{"compound": "wurtzite GaN", "space_group": "P6₃mc", "system": "Mn(Ga)–Be(Ga) complex, charge +1, spin 1, about Cs symmetry, nucleus: Ga with 4 N at 1.93 to 2.03 Å, 3.22 Å from the atom with the most spin, mean of 2 alike", "method": "HSE06", "remark": "the isotropic part lacks core polarization", "smallest-magnitude principal value of the ⁶⁹Ga hyperfine tensor [MHz]": 21.3, "middle principal value of A(⁶⁹Ga) by magnitude [MHz]": 21.4, "⁶⁹Ga A-tensor eigenvalue of largest magnitude [MHz]": 25.5}
{"compound": "β-Ga₂O₃", "space_group": "C2/m", "system": "Liᵢ–Zn(Ga) complex, charge +2, spin 1, on the Ga site with 4 O at a mean 1.84 Å, about Cs symmetry, nucleus: Ga with 4 O at 1.82 to 1.89 Å, 1.89 Å from the atom with the most spin, mean of 2 alike", "method": "HSE06", "remark": "the isotropic part lacks core polarization", "smallest-magnitude principal value of the ⁶⁹Ga hyperfine tensor [MHz]": -37.0, "middle principal value of A(⁶⁹Ga) by magnitude [MHz]": -38.1, "⁶⁹Ga A-tensor eigenvalue of largest magnitude [MHz]": -39.1}